First-principles data

According to r²SCAN, the anti-phase boundary on the (110) plane in boron nitride [F-43m] (with in-plane displacement from the ideal configuration, p-type, carrier density 10×10²⁰ cm⁻³) has an expansion normal to the fault plane of 0.064 Å.

According to r²SCAN, the intrinsic stacking fault on (111) in GaP [F-43m] has an expansion normal to the fault plane of 0.033 Å and an electron potential-energy step across the fault, towards the cation face of -0.009 eV.

According to r²SCAN, the (11-20) IDB* in cadmium selenide [P6_3mc] (after a lateral shift from the ideal structure) has an expansion normal to the fault plane of 0.126 Å.

At the r²SCAN level, the Holt IDB on the (10-10) plane of indium phosphide [P6_3mc] (after a lateral shift from the ideal structure) shows an expansion normal to the fault plane of 0.057 Å.

According to r²SCAN, the four-layer cubic inclusion on (0001) in hafnium [P6_3/mmc] (for the two interfaces together) (remark: rough) has an expansion normal to the fault plane of 0.20 Å.

At the r²SCAN level, the inclusion of four cubically stacked layers on (0001) in GaN [P63mc] (both faces together) shows an expansion normal to the fault plane of 0.018 Å and an electron potential-energy step across the fault, towards the cation face of -0.382 eV.

At the r²SCAN level, the (0001) ESF in silicon carbide [P6_3mc] shows an expansion normal to the fault plane of -0.024 Å and an electron potential-energy step across the fault, towards the cation face of -0.382 eV.

At the r²SCAN level, the anion-plane coherent twin interface on (111) in titanium nitride [Fm-3m] (remark: rough) shows an expansion normal to the fault plane of 0.12 Å.

According to r²SCAN, the half-slipped configuration for 1/6[11-2] slip on (111) in a random fcc Ir0.25Rh0.75 alloy (segregation not included) (remark: rough) has a dilation normal to the fault plane of 0.06 Å.

According to r²SCAN, the (10-10) IDB* in indium nitride [P6_3mc] (ε_⊥ = +3% (tension positive), energies as enthalpies at the resulting constant normal stress) has an expansion normal to the fault plane of 0.063 Å.

According to r²SCAN, the antiphase boundary on (110) in ZnS [F-43m] (after sliding sideways from the ideal structure, under 2% compressive biaxial strain in the plane) has an expansion normal to the fault plane of 0.114 Å.

At the r²SCAN level, the anti-phase boundary on the (110) plane in Cu-Pd compound CuPd [Pm-3m] (R = 1/2[1-11], after in-plane sliding away from the ideal structure) (remark: rough) shows an expansion normal to the fault plane of 0.01 Å.